Simulation summary

## CuGaSe2 (copper gallium diselenide) in I4_1/amd, tetragonal
PBEsol results
mean density of states in a window of roughly ±0.2 eV centred on EF: 0.399 states/eV per atom

## Fe4Ni2PdPt in Pmm2, orthorhombic
PBEsol results
cell volume per atom: 12.1 A^3/atom